DFT results

1. 2H-WTe2, 2D sheet, 3 ML: DFT-LDA (remark: doubtful) average electron effective mass 0.31 mₑ
2. BiSbSeTe2 in #160, 2D sheet, 3 ML: PBE+D3(BJ) (remark: doubtful: the gap is so narrow that the bands may be inverted) average electron effective mass 0.08 mₑ
3. TiSiC2 in #186: GGA-PBE average electron effective mass 0.71 mₑ
4. BiPTa2O4Se4 in #8: GGA-PBEsol average electron effective mass 0.54 mₑ
5. GeSb2Se2Te2 in #160: r2SCAN meta-GGA (remark: doubtful: the k-points may have missed a band edge, or a crossing of bands) average electron effective mass 0.26 mₑ
6. monoclinic GeP: rev-vdW-DF2 (remark: doubtful) average electron effective mass 0.36 mₑ
7. Cd2Hg2Zn4P4Br3Cl in #42: DFT-LDA average electron effective mass 0.15 mₑ
8. CdHfAs2O8 in #119: GGA-PBE average electron effective mass 0.37 mₑ
9. MoTe4Br in #2, 2D sheet, layer count 1: DFT-LDA average electron effective mass 0.45 mₑ
10. Ga2Al4P2Sb3As in #1: GGA-PBEsol (remark: doubtful) average electron effective mass 0.36 mₑ
11. Cu2SeSO8 in #38: GGA-PBE average electron effective mass 0.91 mₑ
12. CaMgRh4O8 in #216: GGA-PBE average electron effective mass 1.15 mₑ
13. Cd4Mg2Zn2Se3Te5 in Pm: PW91 average electron effective mass 0.09 mₑ
14. WMoS3Se in Cm, sheet, 2 layers: GLLB-SC average electron effective mass 0.40 mₑ
15. Y3TlZnAs2P2 in #35: GGA-PBE average electron effective mass 0.73 mₑ
16. Sc5InN6 in C2/m: GGA-PBEsol average electron effective mass 0.31 mₑ
17. Sb2S3 in R-3m, sheet, 2 layers: DFT-LDA average electron effective mass 0.14 mₑ
18. ordered Ba0.75Sr0.25F2 in #221: DFT-LDA average electron effective mass 0.60 mₑ
19. SnSi3O8 in C2: GGA-PBEsol average electron effective mass 0.75 mₑ
20. Ga6As3PN2 in #1: DFT-LDA average electron effective mass 0.09 mₑ
21. GeSi2N4 in #11: GGA-PBEsol average electron effective mass 0.42 mₑ
22. HfGeSi4N8 in #6: GFN1-xTB (tight binding) (remark: doubtful) average electron effective mass 7.45 mₑ
23. sidorenkite (Na3MnCPO7): GGA-PBEsol average electron effective mass 0.53 mₑ
24. Sc3InGaN5 in R3m: DFT-LDA average electron effective mass 0.52 mₑ